DFT results

| compound | symmetry | system | method | surface energy [J m-2] |
|---|---|---|---|---|
| Ba3NiZn2 | Cmcm | (021) surface, no spin | r2SCAN | 0.39 |
| boron carbide (B₁₃C₂) | - | (0001)-oriented surface | r2SCAN | 2.54 |
| Sn₂K₂O₃ (201̄) | #12 | - | r2SCAN | 0.19 |
| SnSrTe₂ (100) | #227 | - | r2SCAN | 0.24 |